interfacial H in the Ru(0001)/N-TiN(111) coincidence interface (N-terminated TiN), 1 solute per 1.01 nm², 16:13 surface unit cell match, twist angle 13.9°, TiN strain 0.3% and 0.3%
functional: r2SCAN meta-GGA
remark: not checked against measurements; an idealized interface, with no sites tried inside the TiN
impurity segregation energy at the preferred site with respect to an interstitial position in bulk Ru (negative = exothermic): 0.03 eV